Computed values

Compound	Space group	Theory	Density of states at the Fermi level [per eV per atom]
filled skutterudite CeOs₄As₁₂	-	r2SCAN	0.15
In1 Pd2 Y2	P4/mbm	r2SCAN	0.51
C1 Ta1 Ti1	C2/m	r2SCAN	0.48
As4 Pt1 Rh3 Sr2	P4̄m2	r2SCAN	0.57
Al1 Au4 La1 Mg2	R3̄m	r2SCAN	0.39
Fe1 Mn1 Ti1 V1	P4mm	r2SCAN	0.56
Cu14 Si1 Zn1	Amm2	r2SCAN	0.31
Ag4 Ca5 Rh1	P4/mmm	r2SCAN	0.62
SrAgAl2	R3m	r2SCAN	0.38
Ga4 La1	I4/mmm	r2SCAN	0.30
Pt2 Sc3 Y2	C2/m	r2SCAN	1.00
Be13 Dy1	Fm3̄c	r2SCAN	0.17